Simulation summary

Compound; Case; Method; Remark; Result
bare (10-10) surface of β-Si3N4; etch step SF6(g) → F (on 1 Si) + SF5 (near the surface, with no covalent bond to it), with the surface's N-Si and N-Si parted (SF6 breaking its S-F bond), A_cell = 1.32 nm²; r2SCAN+rVV10; not checked against measurements; "reactant adsorption energy (negative if bound) -0.32 eV; relative energy of the product (separated reactants = 0) -2.76 eV"
F/Ge(111) at a coverage of one F on every top-layer Ge atom; "etch step (*Ge)2GeF2 + H2O(g) → (*Ge)GeF2(OH) + *GeH (H2O breaking the Ge-Ge back bond; once the site has reacted with 1 F2), A_cell = 1.25 nm²"; rev-vdW-DF2//r2SCAN+rVV10; "not checked against measurements; an adsorbed atom starts beneath the surface"; "reactant adsorption energy (negative if bound) -0.58 eV; relative energy of the product (separated reactants = 0) 0.26 eV; reaction energy ΔE at the best site identified (product minus isolated reactants) 0.13 eV"
(101) surface of α-cristobalite SiO2 with a single-silanol density of 4.9 nm⁻²; "etch step (*CH2)(*O)2SiF + CH3F(g) → (*CH2)(*O)SiF2 + *OCH3 (CH3F breaking the Si-O back bond; CH2 in place of one of the site's O neighbours), A_cell = 1.63 nm²"; HSE06-D3(BJ)//r2SCAN+rVV10 with a CCSD(T) cluster correction; not checked against measurements; "reactant adsorption energy (negative if bound) -0.40 eV; relative energy of the product (separated reactants = 0) 0.89 eV"
hydroxylated α-Al2O3(0001), with 15.3 bridging OH per nm²; "reaction O-Al(NMe2)2* + H2O → O-Al(NMe2)(OH)* + HNMe2 (co-reactant's ligand exchange; following O-H* + Al(NMe2)3 → O-Al(NMe2)2* + HNMe2; the grafted Al is bonded to one O and one OH of the surface), 1.37 nm² cell"; r2SCAN+rVV10; not checked against measurements; "reactant adsorption energy (negative if bound) -0.69 eV; net energy change from isolated reactants to isolated products -0.64 eV; net energy change from isolated reactants to isolated products at the most favorable site examined -0.72 eV; relative energy of the adsorbed product state before desorption (separated reactants = 0) -1.48 eV; energy change on desorption of the product molecule (adsorbed → gas) 0.85 eV"
H-terminated Si(100)-(2×1) (one H per dimer atom); etch step (*Si)2(*SiH)Si• + HCl(g) → (*Si)2(*SiH)SiCl + H(g) (the dangling bond taking Cl from HCl), A_cell = 1.18 nm²; rev-vdW-DF2//r2SCAN+rVV10; not checked against measurements; "reactant adsorption energy (negative if bound) -0.25 eV; net energy change from isolated reactants to isolated products 0.41 eV; relative energy of the adsorbed product state (separated reactants = 0) 0.38 eV; energy required to desorb the volatile reaction product 0.03 eV"
Si0.5Ge0.5(100)-(2×1), with one H on each dimer atom; etch step (*Ge)(*Si)(*SiH)GeH + HCl(g) → (*Ge)(*Si)GeHCl + *SiH2 (HCl breaking the Ge-Si dimer bond), at the Ge that starts bonded to H at 1.54, Si at 2.40, Si at 2.46 and Ge at 2.44 Å, whose 2.46 Å bond breaks, 1.22 nm² cell; HSE06-D3(BJ)//r2SCAN+rVV10 with a ωB97M-V cluster correction; "not checked against measurements; one random arrangement of the alloy"; "reactant adsorption energy (negative if bound) -0.21 eV; relative energy of the product (separated reactants = 0) -0.74 eV"